Simulation summary

## cleavage of the Ge–Ge bond in Ge(GeH3)(OH)F-GeH3 (Ge cluster model) by HF in aqueous solution, 3 further explicit waters, etchant at 1 mol/L, associative path
ωB97M-V/C-PCM//B3LYP-D4 results
remark: this method missed its lab check
ΔGRC relative to isolated reactants (T = 25 °C): 26.1 kJ mol⁻¹
Gibbs energy change from the separated reactants to the first intermediate (adduct) at 25 °C: 36.2 kJ mol⁻¹
ΔG(TS2, Ge–Ge cleavage) vs. separated reactants at 25 °C: 150.1 kJ mol⁻¹
second-intermediate free energy referenced to the free reactants (bond broken, entering group bonded to the centre, 25 °C): 140.5 kJ mol⁻¹
G(product complex) − G(separated reactants) at 25 °C: 10.5 kJ mol⁻¹

## subsurface interstitial H under the ferromagnetic Co(0001) surface, the most weakly bound atom of an adsorbed layer of 14.7 H atoms/nm² (7 per cell), with the others left on the surface, most stable site 2.15 to 4.3 Å deep
RPBE on rescaled rev-vdW-DF2 geometries results
remark: the same calculation in rev-vdW-DF2 missed its lab check on pure metals
ΔE relative to on-surface H: 0.50 eV

## 3C-silicon carbide, complex formed by boron at the silicon position and aluminum at the silicon position, 3C polytype, charge -1, spin 1/2, about Cs symmetry, nucleus: C with 1 B at 1.86 Å and 3 Si at 1.88 to 1.89 Å, 2.74 Å from the atom with the most spin
DD-PBE0 on HSE06 geometries results
¹³C Fermi contact term a: 51.6 MHz
dipolar part of the ¹³C hyperfine interaction, (A∥ − A_iso)/2: 14.8 MHz
Voronoi spin population of the atom: 0.147 electrons

## cobalt disilicide (Fm-3m), iron impurity atoms dissolved, rich limits set by the pure elements or spontaneous vacancies, ignoring other compounds
PBEsol on r2SCAN geometries results
remark: not checked against measurements
Co-rich equilibrium activation enthalpy of interstitial diffusion, with its most stable site as the zero of energy: 3.07 eV
Si-rich equilibrium activation enthalpy of interstitial diffusion, with its most stable site as the zero of energy: 3.20 eV